Computed values

formula, space group, case, theory, remark, result
CaNiSi2, P63/mmc, -, r²SCAN, -, CIELAB lightness L* 70; color coordinate a* 3; b* value 5; chroma in the CIE L*a*b* colour space 6
tetragonal NiCo2ScB, P4/mmm, -, r²SCAN, -, D(EF) 0.13 per eV per atom
trigonal PtP2O6F2, P-3, -, r2SCAN+rVV10, -, slope of Eg versus pressure 19.9 meV/GPa; computed volume deformation potential of the band gap aV -0.62 eV; computed rate of change of the minimum vertical gap with the natural logarithm of volume -0.67 eV; hydrostatic bulk modulus 31.0 GPa
MgAg7Zn5, Imm2, -, r²SCAN, -, volume 16.6 A^3/atom
rhombohedral RhNi2Ba, R-3m, -, r²SCAN, -, formation enthalpy -0.07 eV/atom
Fe2IrGa, F-43m, -, r²SCAN, -, average Bader volume of Fe 10.8 Å^3; average Bader volume of Ir 19.2 Å^3; average Bader volume of Ga 11.2 Å^3
monoclinic Hf3ScS6, C2/m, -, r²SCAN, -, elastic tensor component C46 15.8 GPa
monoclinic GaCu2Te2S, Cc, -, r²SCAN, -, EF-referenced center of mass of the occupied Te 5s partial DOS -11.44 eV; Te 5p electron count per atom (filled states) 4.4; EF-referenced center of mass of the occupied Te 5p partial DOS -2.96 eV; S 3p electron count per atom (filled states) 4.8; EF-referenced center of mass of the occupied S 3p partial DOS -3.92 eV
rhombohedral BiSb3Te6, R3m, -, r2SCAN+SOC, -, valence-band spin splitting 55 meV; spin splitting of the conduction band 42 meV; spin-splitting parameter α of the conduction band 0.68 eV Å
tetragonal Cr2ScB2, I4/mmm, -, r²SCAN, -, CIELAB lightness L* 81; color coordinate a* -2; b* value -1; chroma in the CIE L*a*b* colour space 2
orthorhombic Al4Cu2Ir, Cmmm, Mössbauer hyperfine parameters of 193Ir, r²SCAN, -, Ir isomer shift relative to Ir metal 0.02 mm/s
monoclinic MoNpCa2O6, P21/c, -, r2SCAN+U, -, volume 13.2 A^3/atom
CsCu5S3, Pmma, -, r²SCAN, -, conduction-band effective mass 0.64 mₑ
TlAgThCl6, P-31c, -, r2SCAN shifted to the HSE06 gap+SOC, -, "optical absorption edge at 1 μm⁻¹ (direct transitions only) 4.87 eV; computed absorption threshold measured from the band-gap energy 0.23 eV; optical absorption edge at 10 μm⁻¹ (direct transitions only) 5.24 eV; linear absorption coefficient (direct transitions, 589 nm) 0.00 per μm; ideal solar cell efficiency for a 0.5 μm thick absorber with direct absorption only 0.0 %"
orthorhombic FeMo5V6, Immm, -, r²SCAN, -, magnetic transition temperature from mean-field theory (MFT) 392 K
Y5AgSi2, I4/mcm, -, r²SCAN, -, rigidity modulus 31.7 GPa; Young's modulus E 81.9 GPa; Poisson's coefficient ν 0.29; volumetric mass density 4.99 g/cc; hydrostatic bulk modulus 65.9 GPa; universal elastic anisotropy index 0.34
orthorhombic Cu2Y2Sr2O7, Ima2, -, r2SCAN+U, -, largest on-site spin moment (sphere-integrated) 0.60 Bohr magnetons; average spin splitting in the highest 1 eV of occupied states 0.004 eV; avg. spin splitting (CBM to CBM + 1 eV) 0.00 eV; energy difference E_non-AM − EAM between the most stable non-altermagnetic and altermagnetic orders 0.0 meV per magnetic atom
Al(SH)Se, Cm, -, HSE06, -, computed minimum direct band gap 3.11 eV; computed electronic band gap Eg with SOC included 3.10 eV
Ca3BiTe4, I4/mmm, -, r2SCAN+rVV10, -, Vzz(Bi) 96.9 ×10²¹ V/m²; electric field gradient asymmetry η at the bismuth nucleus 0.00; magnitude of CQ(Bi) 989 MHz; highest ν_NQR(Bi) 165 MHz
tetragonal Au2EuGe2, I4/mmm, Mössbauer hyperfine parameters of 151Eu, r²SCAN, -, δ(Eu) relative to EuF3 -10.9 mm/s; Eu quadrupole coupling constant -1.36 mm/s; Vzz(Eu) -1.08 ×10²¹ V/m²; electric field gradient asymmetry η at the europium nucleus 0.19
monoclinic C11H22INO2, P21, -, HSE06, -, computed E_gap 5.68 eV
orthorhombic V2O3F, Amm2, -, r2SCAN+U, -, electron DOS mass mde 3.3 mₑ; effective density of states in the conduction band at room temperature 1.5e+20 cm^-3; ΔE to next CB (same spin) 0.61 eV; separation between Ec↑ and Ec↓ 1.34 eV; mh* 2.2 mₑ; hole density-of-states effective mass 1.5 mₑ
Fe2(TeO3)3, Pnma, -, r2SCAN+U, -, elastic tensor component C44 22.1 GPa; elastic tensor component C55 22.7 GPa; elastic tensor component C66 44.6 GPa
PrCoGe, P4/nmm, -, r²SCAN, 4f moments left out, d ln M/d ln V 1.04; hydrostatic bulk modulus 71.7 GPa
Y3Fe2Ni4, C2/m, -, r²SCAN, -, volume 17.4 A^3/atom
orthorhombic Zr2CuAcN4, Cmcm, -, r²SCAN, -, hole effective mass along the c axis 0.59 mₑ; effective mass of holes in the a direction 0.69 mₑ; b-axis hole effective mass 1.8 mₑ
monoclinic VMgTlCl6, C2/c, -, r2SCAN+U+rVV10, -, conduction-band effective mass 3.90 mₑ
cubic Cd3MgS4, P-43m, -, r2SCAN+rVV10, -, slope of Eg versus pressure 48.0 meV/GPa; computed volume deformation potential of the band gap aV -3.00 eV; computed rate of change of the minimum vertical gap with the natural logarithm of volume -3.00 eV; hydrostatic bulk modulus 62.4 GPa
orthorhombic Sc5CP2, Pbam, -, r²SCAN, -, reflectivity at 450 nm 39 %; reflectivity at 550 nm 28 %; reflectivity at 633 nm 35 %; reflectivity at 650 nm 37 %
triclinic InCoF6, P-1, -, HSE06, -, computed minimum direct band gap 4.01 eV
C7H6ClN5, P21/c, -, r2SCAN+rVV10 shifted to the HSE06 gap, -, index of refraction at 50° to the a-axis for a wavelength of 589 nm 1.63; index of refraction for b-polarized light (589 nm) 1.89; n at 589 nm along the indicatrix axis 27° from the crystallographic c axis 1.93
NiC4O4·6H2O, P21/c, -, r2SCAN+U+rVV10, -, volume 8.3 A^3/atom